Calculated properties

HSE06 predicts that the silver bismuth rhenium oxide AgBi4ReO10 [P-1] has a ΔHf of -1.11 eV atom⁻¹. r2SCAN+rVV10 predicts that the (102) surface of actinium telluride AcTe3 [P21/m] has a work function Φ of 5.50 eV. r2SCAN+rVV10 gives Cd3TeSe2(11-20) [P3m1] an ionization energy of 5.71 eV. r2SCAN+rVV10 gives ordered Sr0.5Ca0.5HfO3(010) [P21/m] a surface formation energy of 1.51 J m⁻². PBEsol predicts that ordered CsIrPtGe0.5Si0.5As [C2] has an atomic volume of 23.5 A^3/atom. r2SCAN gives the calcium lanthanum germanide Ca5La5Ge6 [Amm2] a K0 of 48 GPa. r2SCAN gives the Mg-Ir-Sn compound MgIrSn [Fddd] a ΔHf of -0.36 eV atom⁻¹. r2SCAN gives Hf4Si3As5 [P-42m] an atomic volume of 17.8 A^3/atom. HSE06 predicts that the barium scandium tungsten oxide Ba3Sc2WO9 [P-3m1] has a calculated direct band gap of 4.07 eV, a theoretical density of 6.60 g/cm3 and an energy relative to competing phases of -43 meV/atom. r2SCAN+rVV10 gives In17GdGeSe8S9 [R3m] (remark: the magnetic order is undecided) a largest atomic magnetic moment of 6.97 Bohr magnetons, a saturation magnetisation μ_0M_s of 0.07 T and an energy by which FM order is favored over the best competing order of 0.0 meV per magnetic atom. HSE06 predicts that Cr2B9P13 [R3m] has a calculated direct band gap of 0.83 eV and a theoretical density of 3.44 g/cm3. r2SCAN+rVV10 predicts that Na8Ti8S31 [P1] has an energy relative to competing phases of 23 meV/atom. r2SCAN+rVV10 predicts that the barium mercury oxide Ba5Hg3O [P4/mmm] has a net magnetization of 0.00 μB per atom. r2SCAN+rVV10 gives Na4P2Se6 [C2/m] a ΔHf of -0.84 eV atom⁻¹. r2SCAN gives PtSiSb(100) [Pbca] a surface formation energy of 1.29 J m⁻². r2SCAN+rVV10 gives the cadmium tantalum fluoride CdTa2F12 [P-1] a ΔHf of -3.33 eV atom⁻¹.